Computed values

At the GGA-PBEsol level, the (100) face of TiMn₂Ga₃ [Cmmm] (thickness t = 3.8 Å) (remark: doubtful) shows a work function of 4.29 eV.
At the HSE level, a (10-10) film of YbAuSb (about 8 Å thick, with Pd for the outermost Au) shows a work function of 4.82 eV.
At the HSE level, Mg substituting for In in Sc3Ni8In [R3m] (1 in 4) (remark: doubtful: it includes the strain energy of another functional's geometry) shows a substitution energy of 0.16 eV.
According to GGA-PBEsol, the (010) face of Ni₂AuAgSn₄ [C2/m] (thickness t = 6.1 Å) has a computed band gap of 0.00 eV.
According to GGA-PBEsol, the (112̄0) face of Co₃NiAl₃ [R3m] (thickness t = 4.0 Å) has a work function of 4.26 eV.
At the r²SCAN+SOC level, the (100) face of Mo₆Ag [Fmmm] (thickness t = 7.8 Å) shows a density of states within about 0.2 eV of the Fermi level of 0.846 states/eV per atom.
According to r²SCAN, Mo_Ti in TiNbSi [P31m] (1 out of 9) has a lattice constant a of 6.814 Å, a lattice constant c of 3.534 Å, a mean distance from the doped site to its 12 nearest neighbours of 2.830 Å and a change in volume per atom of -0.281 %.
At the HSE level, Cu₂Ag₂TiTe₄ [C2] shows a mean distance from Cu to its 4 nearest neighbours of 2.610 Å and a mean distance from Ag to its 4 nearest neighbours of 2.790 Å.
At the optB88-vdW level, the (110) surface of RhPt2Al3 [P4/mmm] (6.2 Å film) shows a computed band gap of 0.00 eV.
According to HSE, a neutral Ru vacancy in Hf2Ru6C [Fm-3m] (36-atom cell) has a density of states within about 0.4 eV of the Fermi level of 0.563 states/eV per atom.
According to HSE, neutral In_As (site 2 of 4) in InGa₃As₄ [P3m1] (simulation box of 32 atoms) has a computed gap between filled and empty levels of 0.000 eV.
According to rVV10, a nanosheet of Sb₃AsS₆ [P2₁/m] (layer count 2) has a mean distance to the nearest neighbour of 2.486 Å, a height between the outermost atoms of 22.71 Å and a mean spacing of the layers of 11.15 Å.
At the HSE12s level, the (100) face of Mg₃S₂Se [Immm] (thickness t = 3.7 Å) (remark: doubtful: it includes the strain energy of another functional's geometry) shows a surface energy of 0.63 J/m².
At the r²SCAN+rVV10 level, Be substituting for Sb (site 2 of 3) in SbTe [P-3m1] (1 in 18) shows a substitution energy of 0.21 eV.
At the r²SCAN level, Al_Ga (next to 2 P and 2 Sb) in In₃Ga₂P₃Sb₂ [Cm] (1 out of 6) shows a lattice constant a of 13.99 Å, a lattice constant b of 4.229 Å, a lattice constant c of 10.34 Å, a mean distance from the doped site to its 4 nearest neighbours of 2.520 Å and a change in volume per atom of 0.041 %.
At the r²SCAN level, a neutral O vacancy in La3GaO [C2/m] (30-atom cell) shows a mean outward shift of the defect site's first shell of neighbours of 0.086 Å and a largest shift of a host atom of 0.137 Å.
According to r²SCAN, As substituting for P (site 2 of 3) in La2Pd3AuP4 [C222] (1 in 12) has a lattice constant a of 6.211 Å, a lattice constant b of 6.215 Å, a lattice constant c of 9.626 Å, a mean distance from the doped site to its 4 nearest neighbours of 2.512 Å and a change in volume per atom of 0.754 %.
At the rev-vdW-DF2 level, CuAgAu₂O₄ [P2₁/m] (remark: doubtful: the cell and its end members may not have kept one structure) shows an energy of mixing from AgAuO2 and CuAuO2 in the P21/m structure of 28.71 meV/atom.
At the HISS level, disodium hexafluoroiridate [P3̄1m] (remark: doubtful) shows a computed widest gap near the Fermi level of 3.272 eV.
According to r²SCAN+D3(BJ), Si substituting for Ga in In3GaAl4P8 [P3m1] (1 in 4) has a substitution energy of 1.51 eV.
At the optB88-vdW level, the (100) surface of FeCu8 [I4/mmm] (7.6 Å film) (remark: not the ground state; doubtful: it includes the strain energy of another functional's geometry) shows a surface energy of 2.10 J/m².
At the r²SCAN level, a neutral Y-on-Pt antisite (5-fold site) in Y2TiPt3Al4 [P-4m2] (30-atom cell, from the pure elements) shows a defect formation energy of 4.83 eV.
Experiment gives bulk CuGe2P3 (phase not stated) a band gap of 0.9 eV (298 K). According to HSE, the (010) face of CuGe₂P₃ [Cc] (thickness t = 17.0 Å) has a computed band gap of 0.27 eV.
According to SevenNet-0 (machine-learned potential), neutral V_P in Ta₂BP [P6₃/mmc] (32-atom host supercell, chemical potentials taken from the elemental phases) has a defect formation energy of 2.35 eV.